Computed values

[r2SCAN, with the LDA for the positron, unrelaxed] Zn5Ir3 (space group No. 65), vacancy: Ir1 (remark: may be much too long): positron lifetime with Ir1 missing = 218 ps
[DFT-r2SCAN] Sc4ZnGa12 (space group Im-3m): ΔHf = -0.41 eV/atom